First-principles data

## SnZrS3 (Pnma), (010) surface, 5.5 Å film
HSE06 results
mean distance to the nearest neighbour: 2.472 Å
distance between the film's outermost nuclei: 6.168 Å
shortest distance between two atoms: 2.385 Å

## La2Pt3Sn (P63/mmc), substitutional Al impurity at the Sn site, on 1 of 6 sublattice sites
r²SCAN results
substitution energy: -0.2 eV